## reaction 26 TiSi(s) + Ti(N(CH3)2)3Cp(g) → 13 TiSi2(s) + 11 TiC(s) + 3 TiN(s) + 23/2 H2(g)
rev-vdW-DF2 results
remark: this method missed its lab check, putting depositions too far uphill
reaction energy without zero-point or thermal corrections: -9.34 eV
Gibbs free energy of reaction at 200 °C and 1 bar partial pressure of each gas: -17.86 eV
Gibbs free energy of reaction at 300 °C and 1 bar partial pressure of each gas: -19.06 eV
Gibbs free energy of reaction at 400 °C and 1 bar partial pressure of each gas: -20.28 eV

## the reaction Mo(PhMe)2(g) + 3 H2(g) → Mo(s) + PhMe(g) + 7/2 C2H4(g)
RPBE//rev-vdW-DF2 results
remark: this method missed its lab check, putting depositions too far uphill
reaction energy without zero-point or thermal corrections: -1.04 eV
Gibbs free energy of reaction at 200 °C and 1 bar partial pressure of each gas: -1.79 eV
Gibbs free energy of reaction at 300 °C and 1 bar partial pressure of each gas: -2.02 eV
Gibbs free energy of reaction at 400 °C and 1 bar partial pressure of each gas: -2.23 eV

## reaction Rh(EtCp)(chd)(g) + 13 HCOOH(g) → Rh(s) + 26 CO(g) + 43/2 H2(g), chd: 1,3-cyclohexadiene
RPBE//rev-vdW-DF2 results
remark: this method missed its lab check, putting depositions too far uphill
reaction energy without zero-point or thermal corrections: 27.46 eV
Gibbs free energy of reaction at 200 °C and 1 bar partial pressure of each gas: -0.42 eV
Gibbs free energy of reaction at 300 °C and 1 bar partial pressure of each gas: -5.07 eV
Gibbs free energy of reaction at 400 °C and 1 bar partial pressure of each gas: -9.74 eV

## the reaction Ir(hfac)(CO)2(g) + 7/4 O2(g) → Ir(s) + CF3CHO(g) + 3/2 CF2O(g) + 3/2 CO2(g) + 2 CO(g), hfac: hexafluoroacetylacetonate
r2SCAN+rVV10//rev-vdW-DF2 results
remark: this method missed its lab check, putting depositions too far uphill
reaction energy without zero-point or thermal corrections: -4.91 eV
Gibbs free energy of reaction at 200 °C and 1 bar partial pressure of each gas: -7.63 eV
Gibbs free energy of reaction at 300 °C and 1 bar partial pressure of each gas: -8.15 eV
Gibbs free energy of reaction at 400 °C and 1 bar partial pressure of each gas: -8.67 eV

## the reaction Ni(iPr-amd)2(g) + Al(CH3)3(g) → NiAl(s) + 2 CH3CH(CH3)NC(CH3)NC(CH3)CH3(g) + 3/2 C2H4(g) + 5/2 H2(g), iPr-amd: N,N'-diisopropylacetamidinate
optB88-vdW//rev-vdW-DF2 results
remark: this method missed its lab check, putting depositions too far uphill
reaction energy without zero-point or thermal corrections: 1.22 eV
Gibbs free energy of reaction at 200 °C and 1 bar partial pressure of each gas: -1.96 eV
Gibbs free energy of reaction at 300 °C and 1 bar partial pressure of each gas: -2.50 eV
Gibbs free energy of reaction at 400 °C and 1 bar partial pressure of each gas: -3.05 eV

## reaction Sc(acac)3(g) + SiH3Cl(g) → ScSi(s) + 9/4 CH3C(O)CHCCH2(g) + 15/4 CO(g) + 19/4 H2(g) + HCl(g), acac: acetylacetonate
optB88-vdW//rev-vdW-DF2 results
remark: this method missed its lab check, putting depositions too far uphill
reaction energy without zero-point or thermal corrections: 15.49 eV
Gibbs free energy of reaction at 200 °C and 1 bar partial pressure of each gas: 7.26 eV
Gibbs free energy of reaction at 300 °C and 1 bar partial pressure of each gas: 5.82 eV
Gibbs free energy of reaction at 400 °C and 1 bar partial pressure of each gas: 4.37 eV

## the reaction Ni(CH2CHCH2)2(g) + 12 O3(g) → Ni(s) + 6 CO2(g) + 5 H2(g) + 12 O2(g)
optB88-vdW//rev-vdW-DF2 results
remark: this method missed its lab check, putting depositions too far uphill
reaction energy without zero-point or thermal corrections: -41.02 eV
Gibbs free energy of reaction at 200 °C and 1 bar partial pressure of each gas: -47.87 eV
Gibbs free energy of reaction at 300 °C and 1 bar partial pressure of each gas: -49.17 eV
Gibbs free energy of reaction at 400 °C and 1 bar partial pressure of each gas: -50.46 eV

## the reaction Ti(CH3)2Cp2(g) + 2/3 Si3H8(g) → TiSi2(s) + 2 CpH(g) + 1/2 C2H4(g) + 5/3 H2(g) + CH4(g)
r2SCAN+rVV10//rev-vdW-DF2 results
remark: this method missed its lab check, putting depositions too far uphill
reaction energy without zero-point or thermal corrections: -0.07 eV
Gibbs free energy of reaction at 200 °C and 1 bar partial pressure of each gas: -2.18 eV
Gibbs free energy of reaction at 300 °C and 1 bar partial pressure of each gas: -2.60 eV
Gibbs free energy of reaction at 400 °C and 1 bar partial pressure of each gas: -3.02 eV